Calculated properties

Calculations on the zinc gallium aluminum telluride ZnGaAlTe4 in #82 with r2SCAN yield a density of 5.15 g/cm³, an energy above competing phases of 1 meV/atom and a cohesive energy of 2.95 eV/atom.

Calculations on GeS2 in #137 with r2SCAN yield an electronic permittivity by r2SCAN of 5.28.